First-principles data

## (10-10) UAu2 surface (space group P6/mmm, hexagonal), t_film = 12.4 Å
r2SCAN results
remark: not the ground state
electron work function: 4.56 eV